Simulation summary

aqueous-phase water attack on the phosphosilicate glass (PSG) model cluster SiF3-OPO(OH)2 with rupture of the Si–O bond, 3 further explicit waters, in pure water, associative path by LC-ωPBE-D3(BJ)/SMD//B3LYP-D4 (remark: this method missed its lab check) => second-intermediate free energy referenced to the free reactants (adduct, 25 °C) -48.5 kJ mol⁻¹
the aqueous cleavage of the Si-Ge bond of Si(OH)3-GeH3 (a cluster model of SiGe) by HF2⁻, 3 further explicit waters, etchant at 1 mol/L, associative path by ωB97M-V/SMD//B3LYP-D4 (remark: this method missed its lab check) => free energy of intermediate 2, with the bond cleaved and a new group on the centre, relative to the isolated reactants at 25 °C 8.5 kJ mol⁻¹
the aqueous cleavage of the Si-O bond of Si(OH)F2-OH by F⁻, 3 further explicit waters, etchant at 1 mol/L, associative path by DLPNO-CCSD(T)/CBS//B3LYP-D4 plus ωB97M-V/SMD solvation (remark: this method missed its lab check) => second-intermediate free energy referenced to the free reactants (adduct, 25 °C) 72.6 kJ mol⁻¹, G_rel of the product complex (25 °C, reference: infinitely separated reactants) 12.3 kJ mol⁻¹